DFT results

rhodium aluminum chloride RhAlCl6 [C2, #5]
functional: DFT (LDA)
lowest optical phonon at the zone centre (negative if imaginary): 120.5 cm⁻¹

scandium bismuth aluminum oxide ScBiAl2O6 [R3, #146]
functional: DFT (r2SCAN)
volume: 10.4 Å³/atom

W-Pt-Al compound W6PtAl [Pm-3, #200]
functional: HSE12s
calculated band gap: 0.00 eV

lutetium aluminum gallium nitride Lu2Al2GaN5 [R-3m, #166]
functional: hybrid DFT (HSE06)
elastic constant C13: 93.19 GPa
elastic constant C33: 489.5 GPa
elastic constant C44: 110.9 GPa
Poisson's ratio (Hill average): 0.278
longitudinal speed of sound in a polycrystal: 6.623 km/s
transverse speed of sound in a polycrystal: 3.671 km/s